Simulation summary

According to DFT (r2SCAN), Hg2Y in P6/mmm has a largest atomic moment of 0.14 μB, a magnetisation of 0.04 T, a size of the spin polarisation at Fermi level of 31 % and a lead of parallel spins over the best other order of 11 meV per magnetic atom. According to r2SCAN+rVV10, IrCaSi3 in I4mm (element: Ca) has a field gradient Vzz at Ca of 1.21 10²¹ V/m², an asymmetry η of the gradient at Ca of 0.00, a quadrupole coupling of ⁴³Ca of 1.19 MHz and a frequency of ⁴³Ca's highest NQR line of 0.26 MHz. At the DFT-PBEsol level, OsBaNaH7 in C222_1 shows a largest longitudinal piezoelectric stress coefficient of 0.41 C/m², a hydrostatic piezoelectric coefficient of 0.0 pC/N, a largest coupling of a longitudinal thickness vibration of 4.4 % and a largest transverse coefficient e31,f of a clamped film of 0.77 C/m². At the DFT (r2SCAN) level, Pd3Mn3Si2As in P-62m shows a volume of 14.9 Å³/atom.